First-principles data

r2SCAN molecular dynamics run on bare monoclinic HfO2(-111), one impact of a neutral 35 eV Ar atom, incident along the normal, aimed at a point 0.1 Å from the highest atom, which is O, on a line that passes 0.10 Å from O at the top and 1.82 Å from Hf 0.9 Å below the top, slab at 0 K (remark: not checked against measurements; one trajectory, not a mean) finished: kinetic energy of the reflected Ar = 0.66 eV, share of its energy that the reflected Ar keeps = 1.9 %, exit angle of the reflected Ar (from the normal) = 14 degrees, scattering angle of the reflected Ar (from its incident direction) = 166 degrees
r2SCAN molecular dynamics run on clean Cu(111), one impact of a neutral 25 eV Ar atom, incident along the normal, on a line that passes 1.39 Å from Cu at the top and 1.43 Å from Cu at the top, slab at 0 K (remark: not checked against measurements; one trajectory, not a mean) finished: kinetic energy of the reflected Ar = 1.26 eV, share of its energy that the reflected Ar keeps = 5.1 %, exit angle of the reflected Ar (from the normal) = 5 degrees, scattering angle of the reflected Ar (from its incident direction) = 175 degrees
r2SCAN molecular dynamics run on graphite(0001) surface, one impact of a neutral 42 eV Ar atom, incident along the normal, aimed at a point 0.1 Å from the highest C atom, on a line that passes 0.10 Å from C at the top and 1.36 Å from C at the top, slab at 0 K (remark: not checked against measurements; one trajectory, not a mean) finished: kinetic energy of the reflected Ar = 9.05 eV, share of its energy that the reflected Ar keeps = 21.5 %, exit angle of the reflected Ar (from the normal) = 1 degrees, scattering angle of the reflected Ar (from its incident direction) = 179 degrees
r2SCAN molecular dynamics run on amorphous SiO2 with free OH at a surface density of 1.4 groups/nm², one impact of a neutral 35 eV Ar atom, incident along the normal, aimed at a point 0.1 Å from the highest Si atom, on a line that passes 1.28 Å from O at the top and 1.96 Å from H 0.1 Å above the top, slab at 0 K (remark: not checked against measurements; one trajectory, not a mean; a learned potential made the glass) finished: kinetic energy of the reflected Ar = 3.74 eV, share of its energy that the reflected Ar keeps = 10.7 %, exit angle of the reflected Ar (from the normal) = 38 degrees, scattering angle of the reflected Ar (from its incident direction) = 142 degrees
r2SCAN molecular dynamics run on monolayer MoS2, one impact of a neutral 25 eV Ar atom, incident along the normal, on a line that passes 0.98 Å from S at the top and 1.12 Å from Mo 1.6 Å below the top, slab at 0 K (remark: not checked against measurements; one trajectory, not a mean) finished: kinetic energy of the reflected Ar = 3.82 eV, share of its energy that the reflected Ar keeps = 15.3 %, exit angle of the reflected Ar (from the normal) = 4 degrees, scattering angle of the reflected Ar (from its incident direction) = 176 degrees
r2SCAN molecular dynamics run on Br-terminated Si(100)-(2×1) (one Br per dimer atom), one impact of a neutral 25 eV Ar atom, incident along the normal, aimed at a point 0.1 Å from the highest Si atom, on a line that passes 0.77 Å from Br 2.1 Å above the top and 0.10 Å from Si at the top, slab at 0 K (remark: not checked against measurements; one trajectory, not a mean) finished: kinetic energy of the reflected Ar = 4.70 eV, share of its energy that the reflected Ar keeps = 18.8 %, exit angle of the reflected Ar (from the normal) = 28 degrees, scattering angle of the reflected Ar (from its incident direction) = 152 degrees
r2SCAN molecular dynamics run on rearranged form of amorphous Si3N4 with NH2 and NH, one impact of a neutral 25 eV Ar atom, incident along the normal, aimed at a point 0.1 Å from the middle of the widest gap between the top atoms, on a line that passes 1.87 Å from H 2.1 Å below the top and 0.54 Å from N 3.1 Å below the top, slab at 0 K (remark: not checked against measurements; the total energy wasn't well conserved; one trajectory, not a mean; a learned potential made the glass) finished: kinetic energy of the reflected Ar = 3.64 eV, share of its energy that the reflected Ar keeps = 14.6 %